Simulation summary

tetragonal TiNi2AuZn2 in P4mm by r2SCAN+rVV10 → density of states within about 0.2 eV of the Fermi level 0.689 states/eV per atom
monoclinic Fe3PtNi2(100) slab in C2/m, 11.5 Å thick by MACE-MPA-0 (machine-learned potential) → surface energy 2.31 J/m2
tetragonal FeRu in P4/mmm by PBEsol (remark: doubtful; without LO-TO splitting) → highest zone-center phonon frequency 170 cm-1
trigonal Mg3P2 (magnesium phosphide) in P-3m1, (11-20) surface, 8.3 Å thick by PBE0@PBE → ionization energy 5.11 eV
TaNbW2Si8 in Cmm2, (010) surface, 8.0 Å film by PBE → density of states within about 0.2 eV of the Fermi level 0.499 states/eV per atom
cubic RuSi2 in Fm-3m by WC → density of states within about 0.4 eV of the Fermi level 0.634 states/eV per atom
monoclinic Pb4Si4C5Ge3 in Pm by MACE-MPA-0 (machine-learned potential) → bulk modulus 63 GPa
monoclinic Mo4S3Se3Te2 in Pm by TPSS → theoretical widest gap near the Fermi level 0.502 eV, theoretical gap between filled and empty levels 0.502 eV
orthorhombic NbWCN in Pmm2, point defect Bi_W, dopant: Bi, 25% by PBE → density of states within about 0.4 eV of the Fermi level 0.265 states/eV per atom
orthorhombic SnPtS3Se in Ima2, point defect S_Pt⁰, 24 atoms/cell by PBE0@PBE → theoretical widest gap near the Fermi level 1.937 eV, theoretical gap between filled and empty levels 1.937 eV
Ag3Ir in Pm-3m by PBEsol (remark: doubtful: it includes the strain energy of another functional's geometry) → energy of mixing from Ir and Ag in the Fm-3m structure 427.6 meV/atom
MoVS4 in Pmma by LDA → volume 16.3 Å³/atom